* TiNb (space group P4/mmm): HSE12 density of states within about 0.2 eV of the Fermi level 0.945 states/eV per atom, mean Fermi velocity 5.549 10⁵ m/s
* Zn7CdTe8 (space group P3m1), Ga atom occupying a Zn lattice site (site 5 of 7), 1/21 substitution: r²SCAN (remark: doubtful) computed widest gap near the Fermi level 0.928 eV
* Ta8Co (space group I4/mmm), (110) surface, 13.5 Å film: HISS computed band gap 0.00 eV
* Al3AgMn2 (space group P4/mmm): PBEsol+DMFT largest lasting moment of a d shell in the paramagnet 2.451 μB, largest instantaneous moment of a d shell 2.894 μB
* GaBr2 (digallium tetrabromide), (001)-oriented film, thickness ≈ 10 Å, Cl substituted for the outermost Br: r²SCAN+rVV10 ionization energy 7.13 eV
* SbSeO (space group C2): rVV10 lowest optical phonon at the zone centre (negative if imaginary) 59.36 cm⁻¹
* FeBiO4 (space group I41md), (110) surface, 4.8 Å film: GGA-PBEsol electron affinity 5.37 eV
* CaAg2GeF8 (space group Cmmm), neutral F vacancy (3-fold site), 24-atom cell: WC (remark: doubtful) net spin moment of the cell 0.185 μB, largest spin moment on one atom 0.054 μB
* In2TeS (space group R3m), ultrathin sheet, 2L: DFT-LDA (remark: doubtful) electron affinity 5.50 eV
* SnGaIn6P6 (space group R3), well-separated dopants: GGA-PBEsol interaction energy of the pair (negative for attraction) -0.348 eV
* brucite-type H2CoO2: r²SCAN+rVV10 density of states within about 0.2 eV of the Fermi level 1.021 states/eV per atom, spin polarisation near the Fermi level -100 %, largest spin moment on one atom 2.705 μB
* zinc-blende InAs (space group F-43m), Sr substituting for In, 1 in 16: WC (remark: doubtful: it includes the strain energy of another functional's geometry) substitution energy 0.03 eV